formula	symmetry	functional	ε_2^inter(0.5 eV)	ε_2^inter(0.75 eV)	ε_2^inter(1 eV)	ε_2^inter(1.25 eV)	ε_2^inter(1.5 eV)	ε_2^inter(2 eV)
monoclinic Zn11PdZr	C2/m	DFT-r2SCAN	74	65	43	31	23	20